Computed values

Task: estimate the r2SCAN result for an interfacial O vacancy in the SiO₂/Si(001) model 2 (z = 5.2 Å into amorphous SiO₂, with z = 0 at interface 1) (remark: one site in one model; one charge is only metastable; the same calculation in HSE06 missed its lab check).
Answer: E_t − E_v (+2/0), Si -0.87 eV and E_t − E_v (+1/0), Si -1.92 eV

Q: What does DD-PBE0 on HSE06 geometries give for a pair made of Sc incorporated on the Si sublattice and P incorporated on the Si sublattice (Sc_Si–P_Si) in 4H-SiC (4H polytype, charge +1, spin 1/2, on the quasi-cubic site of Si and the quasi-cubic site of Si, about C1 symmetry, nucleus: Si with 4 C at 1.86 to 1.88 Å, 1.86 Å from the atom with the most spin)?
A: The spin-up minus spin-down electron count in the atom's Voronoi cell is 0.001 electrons.